Simulation summary

Crystal & Case & Functional & Remark & ΔEa,app (covered − clean), with gas-phase reference states [eV] \\
\hline
reaction Ir(C2H4)2(acac)* → Ir(CH3C(O)CC(CH3)O)(C2H4)2* + H* on Ir(211) precovered with 7.7 NH per nm² & 1.82 nm² cell, acac: acetylacetonate & optB88-vdW//rev-vdW-DF2 & the same calculation in rev-vdW-DF2 missed its lab check on clean surfaces' barriers; the barrier may be far too high, as the path may not begin at the reactant's lowest pose; it binds differently on the clean surface & 2.69 \\
CH3CH(CH3)OH* → CH3C(CH3)OH* + H* on Mo(110) precovered with 1.7 C6H6/nm² & A = 1.75 nm² & RPBE//rev-vdW-DF2 & the clean surface's cell may differ in width & 0.40 \\
Ru(dmpd)2* → Ru(CH3C(CH)CHC(CH2)CH3)(dmpd)* + H* on Ru(10-15) at 5.9 CO per nm² precoverage & 1.69 nm² cell, dmpd: 2,4-dimethylpentadienyl & rev-vdW-DF2 & this method missed its lab check on clean surfaces' barriers; it binds differently on the clean surface & 1.15 \\
reaction Rh(acac)(CO)2* + O* → Rh(CH3C(O)CHC(CH2)O)(CO)2* + OH* on Rh(211) precovered with 7.9 O per nm² & 1.78 nm² cell, acac: acetylacetonate & optB88-vdW//rev-vdW-DF2 & the same calculation in rev-vdW-DF2 missed its lab check on clean surfaces' barriers; the barrier may be too high, as the path starts above the reactants' lowest state; the layer rearranges into a higher form than its reference, and a lower one may exist; it binds differently on the clean surface; the clean surface's cell may differ in width & 3.43 \\